DFT results

C8H16CoO12 (space group P-1); r²SCAN+U+rVV10; hole mass (along a) 0.99 m_e; hole mass (normal to the ac plane) 7.8 m_e